First-principles data

| compound | symmetry | system | functional | remark | result |
|---|---|---|---|---|---|
| orthorhombic LaMn$_{2}$SiN | Cmcm, No. 63 | - | DFT-PBEsol | not the ground state | K$_{0}$ 158 GPa |
| monoclinic CuVO$_{3}$(010) slab | Cm, No. 8 | 9.4 Å film | DFT (LDA) | - | E$_{vac}$ − E$_{CBM}$ 5.07 eV |
| tetragonal TiTa$_{2}$W$_{3}$ | P4/mmm, No. 123 | hafnium incorporated on the tantalum sublattice, 1 in 8 | DFT-PBEsol | - | ΔE$_{sub}$ 0.66 eV |
| tetragonal Mg$_{5}$Pt$_{3}$(101) slab | I4/mcm, No. 140 | 11.7 Å film | DFT (LDA) | - | E$_{vac}$ − E$_{F}$ 3.46 eV |